Calculated properties

HSE06 on r2SCAN geometries predicts that a Zn atom (bonded to 4 O; 3.98 Å from the defect) at an O vacancy (charge +2; the missing O was bonded to 4 Zn; nearest metals Zn at 1.8 Å, Zn at 2.1 Å, Zn at 2.4 Å, Zn at 2.5 Å and Ga at 3.0 Å) in amorphous Ga-Zn oxide (Ga:Zn = 1:1) (remark: such values missed their lab check; a learned potential made the glass) has a quadrupole coupling C_Q of ⁶⁷Zn of 21.0 MHz.
LAK on r2SCAN geometries predicts that a Zn atom (bonded to 4 O; to 5 O without the defect; 2.66 Å from the defect) at interstitial H (charge +1; as a hydroxyl; nearest metals Zn at 2.4 Å, Zn at 2.5 Å, Zn at 2.7 Å, In at 2.8 Å and Zn at 3.0 Å) in amorphous In-Zn-O with In:Zn = 1:3 (remark: such values missed their lab check; a learned potential made the glass) has a quadrupole coupling C_Q of ⁶⁷Zn of 30.3 MHz.
LAK on r2SCAN geometries gives a Zn atom (bonded to 3 O; to 4 O without the defect; 2.39 Å from the defect) at an O vacancy (charge +2; the missing O was bonded to 1 Ga and 3 Zn; nearest metals Zn at 2.3 Å, Zn at 2.4 Å, Zn at 2.6 Å, Ga at 3.0 Å and Zn at 3.4 Å) in a-InGaZnO (In:Ga:Zn = 2:1:3) (remark: such values missed their lab check; a learned potential made the glass) a quadrupole coupling C_Q of ⁶⁷Zn of 53.4 MHz.
DFT-r2SCAN predicts that a Zn atom (bonded to 4 O; 3.72 Å from the defect) at an O vacancy holding two H (charge +2; as one H on metal and a hydroxyl; the missing O was bonded to 1 In, 1 Ga and 1 Zn; nearest metals Zn at 1.9 Å, Ga at 2.1 Å, In at 2.9 Å, Ga at 3.3 Å and Ga at 3.3 Å) in a-InGaZnO (In:Ga:Zn = 1:2:1) (remark: such values missed their lab check; a learned potential made the glass) has a quadrupole coupling C_Q of ⁶⁷Zn of 43.9 MHz and a field-gradient asymmetry η of 0.47.
HSE06 on r2SCAN geometries predicts that a Zn atom (bonded to 4 O and 1 H; to 4 O without the defect; 2.08 Å from the defect) at an O vacancy with one H 3.7 Å away (charge -1; as H on metal; the missing O was bonded to 2 Ga and 1 Zn; the metals nearest to the vacant site are Zn at 1.4 Å, In at 1.9 Å, Zn at 2.3 Å, Ga at 3.0 Å and Zn at 3.3 Å) in a-InGaZnO (In:Ga:Zn = 1:1:2) (remark: such values missed their lab check; a learned potential made the glass; metals trap two of the electrons, and in HSE06 such forms are almost never as stable as charge +1) has a quadrupole coupling C_Q of ⁶⁷Zn of -13.4 MHz.
r2SCAN with semicore states predicts that a Zn atom (bonded to 4 O at 1.94 to 2.05 Å) (the lower in coupling of 2 such) in amorphous In-Zn oxide (In:Zn = 1:5) (defect-free, quenched sample 3) (remark: such values missed their lab check; a learned potential made the glass) has a quadrupole coupling C_Q of ⁶⁷Zn of -16.4 MHz.
HSE06 on r2SCAN geometries gives a Zn atom (bonded to 4 O; 3.14 Å from the defect) at an O vacancy holding one H (charge +1; as H on metal; the missing O was bonded to 4 Zn; nearest metals Zn at 1.9 Å, Zn at 1.9 Å, Zn at 2.4 Å, Zn at 3.1 Å and Zn at 3.2 Å) in amorphous In-Zn-O with In:Zn = 1:2 (remark: such values missed their lab check; a learned potential made the glass) a quadrupole coupling C_Q of ⁶⁷Zn of 20.2 MHz.
LAK on r2SCAN geometries predicts that a Zn atom (bonded to 4 O and 1 H; to 5 O without the defect; 1.86 Å from the defect) at an O vacancy holding one H (charge +1; as H on metal; the missing O was bonded to 2 Ga and 1 Zn; nearest metals Ga at 1.7 Å, Zn at 2.1 Å, Ga at 2.8 Å, Zn at 2.9 Å and In at 3.4 Å) in a-InGaZnO (In:Ga:Zn = 2:1:2) (remark: such values missed their lab check; a learned potential made the glass; includes a lasting rearrangement of the glass) has a quadrupole coupling C_Q of ⁶⁷Zn of 12.5 MHz.
r2SCAN with semicore states gives a Zn atom (bonded to 4 O at 1.91 to 2.05 Å) in amorphous Ga-Zn-O with Ga:Zn = 2:1 (defect-free, melt-quenched sample 6) (remark: such values missed their lab check; a learned potential made the glass) a quadrupole coupling C_Q of ⁶⁷Zn of 23.5 MHz.
LAK on r2SCAN geometries gives a Zn atom (bonded to 4 O at 1.91 to 2.00 Å) in amorphous In-Ga-Zn oxide (In:Ga:Zn = 1:1:4) (defect-free, quenched sample 5) (remark: such values missed their lab check; a learned potential made the glass) a quadrupole coupling C_Q of ⁶⁷Zn of 20.9 MHz.
DFT-r2SCAN gives a Zn atom (bonded to 4 O; 3.97 Å from the defect) at interstitial H (charge -1; as H on metal; nearest metals In at 1.7 Å, Ga at 2.4 Å, Ga at 2.9 Å, In at 2.9 Å and In at 3.2 Å) in a-InGaZnO (In:Ga:Zn = 3:1:1) (remark: such values missed their lab check; a learned potential made the glass; usually not the lowest form at this charge; the sign means little, as η is near 1) a quadrupole coupling C_Q of ⁶⁷Zn of 15.2 MHz and a field-gradient asymmetry η of 0.93.
DFT-r2SCAN gives a Zn atom (bonded to 3 O and 1 H; to 4 O without the defect; 1.67 Å from the defect) at an O vacancy holding two H (charge 0; as two H on metals; the missing O was bonded to 4 Zn; nearest metals Zn at 1.8 Å, Zn at 2.1 Å, Zn at 2.4 Å, Zn at 2.8 Å and Ga at 3.4 Å) in a-InGaZnO (In:Ga:Zn = 1:3:6) (remark: such values missed their lab check; a learned potential made the glass) a quadrupole coupling C_Q of ⁶⁷Zn of -10.2 MHz and a field-gradient asymmetry η of 0.88.
DFT-r2SCAN predicts that a Zn atom (bonded to 4 O; 2.96 Å from the defect) at an O vacancy (charge +2; the missing O was bonded to 2 In and 1 Ga; nearest metals Ga at 2.2 Å, In at 2.3 Å, In at 2.4 Å, Zn at 3.0 Å and In at 3.0 Å) in a-InGaZnO (In:Ga:Zn = 4:1:1) (remark: such values missed their lab check; a learned potential made the glass; includes a lasting rearrangement of the glass) has a quadrupole coupling C_Q of ⁶⁷Zn of 27.9 MHz and a field-gradient asymmetry η of 0.81.
LAK on r2SCAN geometries gives a Zn atom (bonded to 4 O; 3.43 Å from the defect) at interstitial H (charge -1; as a hydroxyl; nearest metals Ga at 2.3 Å, In at 2.7 Å, In at 2.8 Å, In at 3.1 Å and Ga at 3.2 Å) in amorphous In-Ga-Zn oxide (In:Ga:Zn = 2:3:1) (remark: such values missed their lab check; a learned potential made the glass; it may ionize in a larger cell; metals trap two of the electrons, and in HSE06 such forms are almost never as stable as charge +1; the sign means little, as η is near 1) a quadrupole coupling C_Q of ⁶⁷Zn of 27.0 MHz.
HSE06 on r2SCAN geometries gives a Zn atom (bonded to 4 O; 3.67 Å from the defect) at an O vacancy with one H 3.9 Å away (charge -1; as H on metal; the missing O was bonded to 4 Zn; the metals nearest to the vacant site are Zn at 1.6 Å, Zn at 1.8 Å, Zn at 1.9 Å, Zn at 2.1 Å and Zn at 2.9 Å) in amorphous Ga-Zn-O with Ga:Zn = 1:2 (remark: such values missed their lab check; a learned potential made the glass; it may ionize in a larger cell; metals trap two of the electrons, and in HSE06 such forms are almost never as stable as charge +1) a quadrupole coupling C_Q of ⁶⁷Zn of 14.7 MHz.
HSE06 on r2SCAN geometries predicts that a Zn atom (bonded to 3 O; 3.90 Å from the defect) at an O vacancy holding one H (charge -1; as H on metal; the missing O was bonded to 1 In, 1 Ga and 1 Zn; nearest metals Ga at 1.5 Å, In at 1.9 Å, Zn at 2.4 Å, Ga at 3.4 Å and Ga at 3.6 Å) in a-InGaZnO (In:Ga:Zn = 2:1:1) (remark: such values missed their lab check; a learned potential made the glass; it may ionize in a larger cell; metals trap two of the electrons, and in HSE06 such forms are almost never as stable as charge +1) has a quadrupole coupling C_Q of ⁶⁷Zn of 52.1 MHz.
LAK on r2SCAN geometries gives a Zn atom (bonded to 4 O; 2.57 Å from the defect) at an O vacancy (charge +2; the missing O was bonded to 1 Ga and 3 Zn; nearest metals Ga at 2.0 Å, Zn at 2.1 Å, Zn at 2.6 Å, Zn at 2.7 Å and Ga at 3.2 Å) in amorphous Ga-Zn-O with Ga:Zn = 1:5 (remark: such values missed their lab check; a learned potential made the glass) a quadrupole coupling C_Q of ⁶⁷Zn of 28.4 MHz.
DFT-r2SCAN gives a Zn atom (bonded to 4 O; 3.13 Å from the defect) at an O vacancy (charge +2; the missing O was bonded to 3 In and 1 Zn; nearest metals Zn at 2.1 Å, In at 2.5 Å, In at 2.6 Å, In at 2.8 Å and Zn at 3.1 Å) in amorphous In-Ga-Zn oxide (In:Ga:Zn = 5:1:3) (remark: such values missed their lab check; a learned potential made the glass; includes a lasting rearrangement of the glass) a quadrupole coupling C_Q of ⁶⁷Zn of -5.7 MHz and a field-gradient asymmetry η of 0.47.
HSE06 on r2SCAN geometries predicts that a Zn atom (bonded to 4 O; 3.75 Å from the defect) at interstitial H (charge -1; as H on metal; nearest metals Ga at 1.5 Å, In at 2.3 Å, Ga at 3.4 Å, Ga at 3.7 Å and Zn at 3.8 Å) in amorphous In-Ga-Zn oxide (In:Ga:Zn = 3:2:1) (remark: such values missed their lab check; a learned potential made the glass; usually not the lowest form at this charge; includes a lasting rearrangement of the glass) has a quadrupole coupling C_Q of ⁶⁷Zn of -16.5 MHz.
LAK on r2SCAN geometries predicts that a Zn atom (bonded to 4 O at 1.91 to 2.33 Å) in a-InGaZnO (In:Ga:Zn = 1:4:1) (defect-free, melt-quenched sample 3) (remark: such values missed their lab check; a learned potential made the glass) has a quadrupole coupling C_Q of ⁶⁷Zn of -42.7 MHz.
HSE06 on r2SCAN geometries gives a Zn atom (bonded to 5 O; 3.08 Å from the defect) at an O vacancy with one H 2.3 Å away (charge +1; as H on metal; the missing O was bonded to 1 In, 1 Ga and 2 Zn; the metals nearest to the vacant site are Ga at 2.0 Å, Zn at 2.2 Å, Zn at 2.4 Å, In at 3.0 Å and Ga at 3.1 Å) in amorphous InGaZnO4 (remark: such values missed their lab check; a learned potential made the glass; the sign means little, as η is near 1) a quadrupole coupling C_Q of ⁶⁷Zn of -14.8 MHz.
DFT-r2SCAN gives a Zn atom (bonded to 3 O and 1 H; to 4 O without the defect; 1.73 Å from the defect) at an O vacancy holding one H (charge -1; as H on metal; the missing O was bonded to 4 Zn; nearest metals Zn at 1.8 Å, Zn at 1.9 Å, Zn at 2.1 Å, Zn at 2.1 Å and Ga at 3.5 Å) in a-InGaZnO (In:Ga:Zn = 5:1:6) (remark: such values missed their lab check; a learned potential made the glass; it may ionize in a larger cell; metals trap two of the electrons, and in HSE06 such forms are almost never as stable as charge +1) a quadrupole coupling C_Q of ⁶⁷Zn of -18.2 MHz and a field-gradient asymmetry η of 0.16.
HSE06 on r2SCAN geometries predicts that a Zn atom (bonded to 4 O; to 3 O without the defect; 3.36 Å from the defect) at interstitial H (charge +1; as a hydroxyl; nearest metals Ga at 2.4 Å, Zn at 2.6 Å, Ga at 2.7 Å, Ga at 2.9 Å and Zn at 3.0 Å) in a-InGaZnO (In:Ga:Zn = 1:3:2) (remark: such values missed their lab check; a learned potential made the glass) has a quadrupole coupling C_Q of ⁶⁷Zn of -37.9 MHz.
r2SCAN with semicore states gives a Zn atom (bonded to 4 O at 1.92 to 2.13 Å) in amorphous Ga-Zn-O with Ga:Zn = 5:1 (defect-free, melt-quenched sample 6) (remark: such values missed their lab check; a learned potential made the glass) a quadrupole coupling C_Q of ⁶⁷Zn of 24.5 MHz.
DFT-r2SCAN gives a Zn atom (bonded to 4 O; 2.10 Å from the defect) at an O vacancy (charge +2; the missing O was bonded to 2 In and 1 Zn; nearest metals Zn at 2.1 Å, In at 2.5 Å, In at 2.5 Å, Zn at 2.6 Å and In at 3.4 Å) in amorphous In-Zn oxide (In:Zn = 5:1) (remark: such values missed their lab check; a learned potential made the glass) a quadrupole coupling C_Q of ⁶⁷Zn of 22.1 MHz and a field-gradient asymmetry η of 0.69.